Calculated properties

With ωB97X-D3(BJ), we obtain for gaseous FeOCl (name: chlorooxoiron) (remark: a ground state's spin is unsure) a Fe–O separation of 1.632 angstrom, a Fe–Cl separation of 2.166 angstrom and a Cl-Fe-O bond angle of 180 °. With PBE0-D3(BJ), we obtain for gaseous Fe(OAc)3 a d(Fe-O), centre to ligand of 2.041 angstrom, an intrinsic atomic orbital (IAO) charge of the central Fe atom of 1.83 e and a Q_Bader of the central Fe of 1.93 e.